First-principles data

We ran PBEsol on HSE06 geometries on Rh<sub>In</sub> in cubic In<sub>2</sub>O<sub>3</sub> (charge +2, spin 1, on the In site with 6 O at a mean 2.18 Å, about Ci symmetry, nucleus: In with 6 O at 2.10 to 2.45 Å, 3.39 Å from the atom with the most spin, mean of 2 alike) and found that its quadrupolar coupling constant C<sub>Q</sub> of ¹¹⁵In is 231 MHz and its local spin population from Voronoi analysis is 0.010 electrons.